DFT results

With DFT-PBE, we obtain for BiAu2AsO8 (C2) a direction-averaged hole mass mh (harmonic mean) of 4.259 m_e.
With r2SCAN+rVV10, we obtain for MoWO4 (Cm) (at a pressure of 2 GPa) a direction-averaged hole mass mh (harmonic mean) of 0.457 m_e.
Calculations on Ge3Si3N8 (R-3m) with DFT-PBE yield a direction-averaged hole mass mh (harmonic mean) of 0.652 m_e.
With DFT-PBEsol, we obtain for ScBi2LaO6 (R3) (remark: doubtful) a direction-averaged hole mass mh (harmonic mean) of 2.284 m_e.
Calculations on HfAl2SrO6 (R32) (at a pressure of 16 GPa) with DFT-PBEsol (remark: doubtful) yield a direction-averaged hole mass mh (harmonic mean) of 1.001 m_e.
With DFT-PBEsol, we obtain for LiSbO3 (lithium metaantimonate) (R-3) (lattice fixed to that of LiBiO3) a direction-averaged hole mass mh (harmonic mean) of 3.829 m_e.
Calculations on K2TiCl6 (potassium hexachlorotitanate(IV)) (P21/c) (lattice fixed to that of K2SnCl6) with DFT-r2SCAN (remark: doubtful) yield a direction-averaged hole mass mh (harmonic mean) of 4.549 m_e.
With DFT-r2SCAN, we obtain for ilmenite-type lithium metatantalate a direction-averaged hole mass mh (harmonic mean) of 1.705 m_e.
Calculations on ZnCd4MgS6 (P3m1) (biaxial ε∥ = -1.2%, (10-10) plane) with GLLB-SC yield a direction-averaged hole mass mh (harmonic mean) of 0.581 m_e.
With DFT-PBE, we obtain for NbVTa2O10 (Amm2) (at a pressure of 20 GPa) (remark: doubtful) a direction-averaged hole mass mh (harmonic mean) of 1.135 m_e.
Calculations on GeHf2O6 (C222) with DFT-r2SCAN (remark: doubtful) yield a direction-averaged hole mass mh (harmonic mean) of 2.803 m_e.
Calculations on BaSrTi2O6 (P4/mmm) with revPBE (remark: doubtful) yield a direction-averaged hole mass mh (harmonic mean) of 1.171 m_e.
Calculations on Ga3InO6 (Cm) (+3.6% (100) biaxial strain, out-of-plane dimension fixed) with DFT-PBE yield a direction-averaged hole mass mh (harmonic mean) of 5.046 m_e and a direction-averaged in-plane stress σip (positive for tension) of 9.295 GPa.
Calculations on Ga4TeSe2S (P3m1) (P3m1 ordered phase, 25% dissimilar pairs) with DFT (LDA) yield a direction-averaged hole mass mh (harmonic mean) of 0.273 m_e.
With vdW-DF2, we obtain for NbTaSc2O8 (P2) (remark: doubtful) a direction-averaged hole mass mh (harmonic mean) of 2.708 m_e.
With PBEsol+D3(BJ), we obtain for AlBN2 (P3m1) a direction-averaged hole mass mh (harmonic mean) of 0.812 m_e.
Calculations on CeOS (F-43m) with WC yield a direction-averaged hole mass mh (harmonic mean) of 1.249 m_e.
With DFT-PBE, we obtain for NbTaScLuO8 (P2) (+4.5% (010) biaxial strain, out-of-plane dimension fixed) a direction-averaged hole mass mh (harmonic mean) of 1.981 m_e, a strain energy per atom of 58.58 meV atom⁻¹ and a direction-averaged in-plane stress σip (positive for tension) of 15.61 GPa.
Calculations on Sn2HfBa3O9 (P4/mmm) with DFT-PBE yield a direction-averaged hole mass mh (harmonic mean) of 1.932 m_e.
With DFT-PBEsol, we obtain for Zn4MgTe5 (R3m) a direction-averaged hole mass mh (harmonic mean) of 0.214 m_e.
With DFT-PBEsol, we obtain for Al2InYO6 (R32) a direction-averaged hole mass mh (harmonic mean) of 0.743 m_e.
Calculations on Al3In2As5 (C2) (biaxial ε∥ = -1%, (001) plane) with PBE+D3(BJ) yield a direction-averaged hole mass mh (harmonic mean) of 0.149 m_e.
With DFT (LDA), we obtain for Ba2HfZrO6 (P4/mmm) (at 1.5 GPa) (remark: doubtful) a direction-averaged hole mass mh (harmonic mean) of 1.162 m_e.
Calculations on MoW3Se7Te (Cm) (sheared by +3.38% between the [001] and [010] axes) with GFN1-xTB (tight binding) yield a direction-averaged hole mass mh (harmonic mean) of 0.990 m_e, a strain energy per atom of 5.064 meV atom⁻¹ and a shear stress of 2.521 GPa.
Calculations on Sn2HfPb3O9 (Cmmm) with DFT-PBE (remark: doubtful) yield a direction-averaged hole mass mh (harmonic mean) of 1.852 m_e.
With PBEsol+D3(BJ), we obtain for Bi2LaO4Cl (P4/mmm) (sheared by +2.25% between the [110] and [001] axes) (remark: doubtful) a direction-averaged hole mass mh (harmonic mean) of 0.979 m_e.
With PBE+D3(BJ), we obtain for BiKO2 (R-3m) a direction-averaged hole mass mh (harmonic mean) of 2.103 m_e, a Hill shear modulus of 40.17 GPa, an E_VRH of 101.5 GPa, an elastic stiffness constant C11 of 140.8 GPa and an elastic stiffness constant C12 of 47.12 GPa.
With DFT-r2SCAN, we obtain for ScAlO3 (R3c) (-1% uniaxial strain along [1-100]) a direction-averaged hole mass mh (harmonic mean) of 1.148 m_e, a strain energy per atom of 0.909 meV atom⁻¹ and a uniaxial stress (tension positive) of -3.035 GPa.
With mBJ, we obtain for CdMgGeSiO6 (R3) (+3% (0001) biaxial strain, out-of-plane dimension fixed) a direction-averaged hole mass mh (harmonic mean) of 2.610 m_e.
Calculations on Cd2B2O5 (cadmium pyroborate) (P-1) (+1.5% (010) biaxial strain, out-of-plane dimension fixed) with DFT-PBE (remark: doubtful) yield a direction-averaged hole mass mh (harmonic mean) of 3.658 m_e.
With DFT-r2SCAN, we obtain for NaBiTi2O6 (NBT) (P4mm) (+1.5% (001) biaxial strain, out-of-plane dimension fixed) (remark: doubtful) a direction-averaged hole mass mh (harmonic mean) of 0.562 m_e.
With DFT-PBE, we obtain for GeHf5N8 (Pm) (remark: doubtful) a direction-averaged hole mass mh (harmonic mean) of 1.677 m_e.